A surface Al atom (bonded to F and 2 N, and to F of the adsorbate; 1.8 Å below the adsorbate-free surface's top heavy atom) beside reacted CF2 (split into C (on Al and N) and 2 × F (on Al)) on AlN(0001), with three F for every four top Al atoms (coverage 1.00 per nm²) was studied in r2SCAN ΔSCF on r2SCAN+rVV10 geometries (remark: its lab check passed, but had no case like this; the slab has an unscreened polarization field; the slab's own field lowers the top's lines by roughly 0.55 eV against the substrate's; other products may be lower), where its core-level Al 2p3/2 binding-energy shift (relative to the substrate's own line) equals 0.77 eV and its initial-state part of the Al 2p3/2 shift (relative to the substrate's own line) equals 0.14 eV.